[r²SCAN+rVV10] Pbcn GeO2 (100) slab model (α-PbO2 prototype, 6 cation layers, no substrate), indexed on a 4.3 × 5.3 × 4.8 Å cell, bare (remark: not checked against measurements): mean nearest-neighbor cation–anion distance in cation layer 1 from the surface (two-face average) = 1.837 Å, mean nearest-neighbor cation–anion distance in cation layer 2 from the surface (two-face average) = 1.885 Å, mean nearest-neighbor cation–anion distance in cation layer 3 from the surface (two-face average) = 1.891 Å
[r²SCAN+rVV10] vacuum-separated HfO2 (111) slab containing 2 cation layers and constructed from the monoclinic structure (space group P21/c), bare (remark: not checked against measurements): mean nearest-neighbor cation–anion distance in cation layer 1 from the surface (two-face average) = 2.098 Å
[r²SCAN+rVV10] unsupported slab model of β-Ga2O3(100) built from 6 cation layers of the C2/m crystal, indexed on a 12.2 × 3.0 × 5.8 Å cell, at +2% biaxial strain, bare (remark: not checked against measurements): mean nearest-neighbor cation–anion distance in cation layer 1 from the surface (two-face average) = 1.934 Å, mean nearest-neighbor cation–anion distance in cation layer 2 from the surface (two-face average) = 1.939 Å, mean nearest-neighbor cation–anion distance in cation layer 3 from the surface (two-face average) = 1.940 Å
[r²SCAN+rVV10] a free-standing (001) film of 5 cation layers cut from antipolar orthorhombic (Pbca) ZrO2, indexed on a 10.1 × 5.3 × 5.1 Å cell, bare (remark: not checked against measurements): mean nearest-neighbor cation–anion distance in cation layer 1 from the surface (two-face average) = 2.066 Å, mean nearest-neighbor cation–anion distance in cation layer 2 from the surface (two-face average) = 2.149 Å, mean nearest-neighbor cation–anion distance in cation layer 3 from the surface (two-face average) = 2.151 Å
[r²SCAN+rVV10] vacuum-separated Hf0.5Zr0.5O2 (110) slab containing 8 cation layers and constructed from the monoclinic structure (space group P21/c), Hf and Zr in alternate planes, with 2 H2O taken up on each face per 38 Å² cell (remark: not checked against measurements): mean nearest-neighbor cation–anion distance in cation layer 1 from the surface (two-face average) = 2.115 Å, mean nearest-neighbor cation–anion distance in cation layer 2 from the surface (two-face average) = 2.140 Å, mean nearest-neighbor cation–anion distance in cation layer 3 from the surface (two-face average) = 2.131 Å, mean nearest-neighbor cation–anion distance in cation layer 4 from the surface (two-face average) = 2.135 Å
[r²SCAN+rVV10] free-standing brookite TiO2 nanosheet with (010) faces and 7 cation layers, indexed on a 9.2 × 5.4 × 5.1 Å cell, bare (remark: not checked against measurements): mean nearest-neighbor cation–anion distance in cation layer 1 from the surface (two-face average) = 1.873 Å, mean nearest-neighbor cation–anion distance in cation layer 2 from the surface (two-face average) = 1.932 Å, mean nearest-neighbor cation–anion distance in cation layer 3 from the surface (two-face average) = 1.940 Å, mean nearest-neighbor cation–anion distance in cation layer 4 from the surface (two-face average) = 1.941 Å
[r²SCAN+rVV10] freestanding (110)-oriented rutile SnO2 (P42/mnm) film 4 cation layers thick, 2×1 cell, with 1 NH3 taken up on each face per 43 Å² cell (remark: not checked against measurements): mean nearest-neighbor cation–anion distance in cation layer 1 from the surface (two-face average) = 2.065 Å, mean nearest-neighbor cation–anion distance in cation layer 2 from the surface (two-face average) = 2.062 Å
[r²SCAN+rVV10] free-standing (11-20) film of 3 cation layers cut from hexagonal (P-3m1) La2O3, indexed on a 3.9 × 3.9 × 6.1 Å cell, bare (remark: not checked against measurements): mean nearest-neighbor cation–anion distance in cation layer 1 from the surface (two-face average) = 2.338 Å, mean nearest-neighbor cation–anion distance in cation layer 2 from the surface (two-face average) = 2.476 Å
[r²SCAN+rVV10] free-standing α-Al2O3(01-12) slab (corundum, R-3c) with 8 cation layers, indexed on a 4.8 × 4.8 × 13.0 Å cell, with 2 HF taken up on each face per 24 Å² cell (remark: not checked against measurements): mean nearest-neighbor cation–anion distance in cation layer 1 from the surface (two-face average) = 1.856 Å, mean nearest-neighbor cation–anion distance in cation layer 2 from the surface (two-face average) = 1.896 Å, mean nearest-neighbor cation–anion distance in cation layer 3 from the surface (two-face average) = 1.901 Å, mean nearest-neighbor cation–anion distance in cation layer 4 from the surface (two-face average) = 1.898 Å